r2SCAN + spin-orbit coupling gives 3R-GaSe a thermopower of the undoped material at 600 K assuming DOS-proportional scattering of -146 μV/K.
r2SCAN + spin-orbit coupling predicts that As2 Ge3 Te6 (R-3m, no. 166) (remark: The undoped crystal's own electrons and holes change the coefficient by 10 μV/K or more up to 10¹⁸ per cm³ at 300 K, up to 10¹⁹ at 600 K and up to 10²⁰ at 900 K, and the second set's often at heavier doping and lower temperature too. Those values hang on the gap, and on giving electrons and holes the same relaxation time. r2SCAN usually makes a gap too narrow) has a thermopower of the undoped material at 300 K assuming DOS-proportional scattering of 19 μV/K, a thermopower of the undoped material at 600 K assuming DOS-proportional scattering of 20 μV/K and a thermopower of the undoped material at 900 K assuming DOS-proportional scattering of 7 μV/K.
r2SCAN + spin-orbit coupling gives Ca3 S2 Te1 (P-3m1, no. 164) a thermopower of the undoped material at 600 K assuming DOS-proportional scattering of -2 μV/K.
HSE06 + spin-orbit coupling predicts that Mo1 Se4 W1 (P-3m1, no. 164) has a thermopower of the undoped material at 600 K assuming DOS-proportional scattering of 637 μV/K.
HSE06 + spin-orbit coupling gives Au1 I1 (P42/ncm, no. 138) a thermopower of the undoped material at 900 K assuming DOS-proportional scattering of 906 μV/K.
r2SCAN + spin-orbit coupling predicts that GeSi2S6 (C2/c) has a thermopower of the undoped material at 900 K assuming DOS-proportional scattering of -665 μV/K.
r2SCAN + spin-orbit coupling gives Pt1 Se2 (R-3m, no. 166) (remark: The undoped crystal's own electrons and holes change the coefficient by 10 μV/K or more up to 10¹⁹ per cm³ at 300 K, up to 10²⁰ at 600 K and up to 10²⁰ at 900 K, and the second set's often at heavier doping and lower temperature too. Those values, of which some even have their sign reversed, hang on the gap, and on giving electrons and holes the same relaxation time. r2SCAN usually makes a gap too narrow. HSE06 gives these bands a gap of 0.46 eV) a thermopower of the undoped material at 900 K assuming DOS-proportional scattering of -4 μV/K.
r2SCAN + spin-orbit coupling predicts that Ge7Si25 (P1) (remark: The undoped crystal's own electrons and holes change the coefficient by 10 μV/K or more up to 10¹⁹ per cm³ at 900 K, and the second set's often at heavier doping and lower temperature too. Those values hang on the gap, and on giving electrons and holes the same relaxation time. r2SCAN usually makes a gap too narrow. HSE06 gives these bands a gap of 1.04 eV) has a thermopower of the undoped material at 900 K assuming DOS-proportional scattering of 83 μV/K.
HSE06 + spin-orbit coupling gives Fe1 Ni1 Sb2 Ti2 (R3m, no. 160) a thermopower of the undoped material at 900 K assuming DOS-proportional scattering of 473 μV/K.
r2SCAN + spin-orbit coupling gives Sb2Te3 (P-3m1) (remark: The undoped crystal's own electrons and holes change the coefficient by 10 μV/K or more up to 10¹⁸ per cm³ at 300 K, up to 10¹⁹ at 600 K and up to 10²⁰ at 900 K, and the second set's often at heavier doping and lower temperature too. Those values hang on the gap, and on giving electrons and holes the same relaxation time. r2SCAN usually makes a gap too narrow. HSE06 gives these bands a gap of 0.16 eV) a thermopower of the undoped material at 300 K assuming DOS-proportional scattering of 50 μV/K, a thermopower of the undoped material at 600 K assuming DOS-proportional scattering of 23 μV/K and a thermopower of the undoped material at 900 K assuming DOS-proportional scattering of 1 μV/K.
HSE06 + spin-orbit coupling predicts that S1 Se3 W2 (P-6m2, no. 187) has a thermopower of the undoped material at 600 K assuming DOS-proportional scattering of -502 μV/K and a thermopower of the undoped material at 900 K assuming DOS-proportional scattering of -372 μV/K.
HSE06 + spin-orbit coupling predicts that Au1 In1 S2 (P63/mmc, no. 194) has a thermopower of the undoped material at 900 K assuming DOS-proportional scattering of -963 μV/K.
HSE06 + spin-orbit coupling gives Ba3 S1 Te2 (P-3m1, no. 164) a thermopower of the undoped material at 900 K assuming DOS-proportional scattering of -354 μV/K.
r2SCAN + spin-orbit coupling gives Br6 Pb2 Pd1 (P21/c, no. 14) (remark: The undoped crystal's own electrons and holes change the coefficient by 10 μV/K or more up to 10¹⁸ per cm³ at 900 K, and the second set's often at heavier doping and lower temperature too. Those values hang on the gap, and on giving electrons and holes the same relaxation time. r2SCAN usually makes a gap too narrow. HSE06 gives these bands a gap of 2.34 eV) a thermopower of the undoped material at 600 K assuming DOS-proportional scattering of -105 μV/K and a thermopower of the undoped material at 900 K assuming DOS-proportional scattering of 57 μV/K.
r2SCAN + spin-orbit coupling predicts that Ge1 Nb2 O6 (Cc, no. 9) has a thermopower of the undoped material at 900 K assuming DOS-proportional scattering of 558 μV/K.
HSE06 + spin-orbit coupling predicts that marcasite-type FeSe2 has a thermopower of the undoped material at 900 K assuming DOS-proportional scattering of 380 μV/K.
HSE06 + spin-orbit coupling gives Al1 Cu1 Hf1 S4 (Imma, no. 74) a thermopower of the undoped material at 600 K assuming DOS-proportional scattering of -849 μV/K and a thermopower of the undoped material at 900 K assuming DOS-proportional scattering of -576 μV/K.
r2SCAN + spin-orbit coupling gives cinnabar-type HgTe (remark: The undoped crystal's own electrons and holes change the coefficient by 10 μV/K or more up to 10¹⁸ per cm³ at 600 K and up to 10¹⁹ at 900 K, and the second set's often at heavier doping and lower temperature too. Those values, of which some even have their sign reversed, hang on the gap, and on giving electrons and holes the same relaxation time. r2SCAN usually makes a gap too narrow. HSE06 gives these bands a gap of 0.89 eV) a thermopower of the undoped material at 300 K assuming DOS-proportional scattering of -1049 μV/K.
HSE06 + spin-orbit coupling gives Ba5 Sr1 Te6 (C2/m, no. 12) a thermopower of the undoped material at 900 K assuming DOS-proportional scattering of -332 μV/K.
HSE06 + spin-orbit coupling gives CuRhSnS4 (Imma) a thermopower of the undoped material at 900 K assuming DOS-proportional scattering of -845 μV/K.
HSE06 + spin-orbit coupling predicts that As1 In1 Sr1 (Pnma, no. 62) has a thermopower of the undoped material at 300 K assuming DOS-proportional scattering of 5 μV/K.
r2SCAN + spin-orbit coupling predicts that In2 S7 Sn3 (P21/m, no. 11) (remark: The undoped crystal's own electrons and holes change the coefficient by 10 μV/K or more up to 10¹⁸ per cm³ at 600 K and up to 10¹⁹ at 900 K, and the second set's often at heavier doping and lower temperature too. Those values hang on the gap, and on giving electrons and holes the same relaxation time. r2SCAN usually makes a gap too narrow. HSE06 gives these bands a gap of 1.02 eV) has a thermopower of the undoped material at 300 K assuming DOS-proportional scattering of -155 μV/K.
r2SCAN + spin-orbit coupling predicts that S3 Sb4 (R-3m, no. 166) (remark: The undoped crystal's own electrons and holes change the coefficient by 10 μV/K or more up to 10²⁰ per cm³ at 300 K, up to 10²¹ at 600 K and up to 10²¹ at 900 K, and the second set's often at heavier doping and lower temperature too. Those values, of which some even have their sign reversed, hang on the overlap, and on giving electrons and holes the same relaxation time. r2SCAN can close a real gap. HSE06 gives these bands no gap) has a thermopower of the undoped material at 600 K assuming DOS-proportional scattering of 16 μV/K and a thermopower of the undoped material at 900 K assuming DOS-proportional scattering of 16 μV/K.
HSE06 + spin-orbit coupling gives Se3 Sr1 Zr1 (Pnma, no. 62) a thermopower of the undoped material at 300 K assuming DOS-proportional scattering of 505 μV/K.
r2SCAN + spin-orbit coupling predicts that As2 La1 P3 (P21/m, no. 11) (remark: The undoped crystal's own electrons and holes change the coefficient by 10 μV/K or more up to 10²⁰ per cm³ at 300 K, up to 10²⁰ at 600 K and up to 10²⁰ at 900 K, and the second set's often at heavier doping and lower temperature too. Those values, of which some even have their sign reversed, hang on the overlap, and on giving electrons and holes the same relaxation time. r2SCAN can close a real gap. HSE06 gives these bands a gap of 0.09 eV) has a thermopower of the undoped material at 900 K assuming DOS-proportional scattering of -6 μV/K.
HSE06 + spin-orbit coupling predicts that HgCdSe2 (P3m1) has a thermopower of the undoped material at 300 K assuming DOS-proportional scattering of -771 μV/K, a thermopower of the undoped material at 600 K assuming DOS-proportional scattering of -365 μV/K and a thermopower of the undoped material at 900 K assuming DOS-proportional scattering of -234 μV/K.
HSE06 + spin-orbit coupling gives B6 Yb1 (Pm-3m, no. 221) a thermopower of the undoped material at 300 K assuming DOS-proportional scattering of -125 μV/K, a thermopower of the undoped material at 600 K assuming DOS-proportional scattering of -143 μV/K and a thermopower of the undoped material at 900 K assuming DOS-proportional scattering of -119 μV/K.
HSE06 + spin-orbit coupling predicts that 2H-MoSeS (P63mc) has a thermopower of the undoped material at 600 K assuming DOS-proportional scattering of 771 μV/K.
HSE06 + spin-orbit coupling gives O2 Sc2 Se1 (P63/mmc, no. 194) a thermopower of the undoped material at 900 K assuming DOS-proportional scattering of 326 μV/K.
HSE06 + spin-orbit coupling gives Cs1 Ga7 (R-3m, no. 166) a thermopower of the undoped material at 300 K assuming DOS-proportional scattering of 43 μV/K.
r2SCAN + spin-orbit coupling predicts that GaGeSe (R-3m) (remark: The undoped crystal's own electrons and holes change the coefficient by 10 μV/K or more up to 10¹⁸ per cm³ at 900 K, and the second set's often at heavier doping and lower temperature too. Those values hang on the gap, and on giving electrons and holes the same relaxation time. r2SCAN usually makes a gap too narrow. HSE06 gives these bands a gap of 0.98 eV) has a thermopower of the undoped material at 300 K assuming DOS-proportional scattering of -1025 μV/K.
r2SCAN + spin-orbit coupling predicts that Se4 Sn5 Te1 (C2/m, no. 12) (remark: The undoped crystal's own electrons and holes change the coefficient by 10 μV/K or more up to 10¹⁸ per cm³ at 300 K, up to 10¹⁹ at 600 K and up to 10²⁰ at 900 K, and the second set's often at heavier doping and lower temperature too. Those values, of which some even have their sign reversed, hang on the gap, and on giving electrons and holes the same relaxation time. r2SCAN usually makes a gap too narrow. HSE06 gives these bands a gap of 0.14 eV) has a thermopower of the undoped material at 300 K assuming DOS-proportional scattering of 80 μV/K.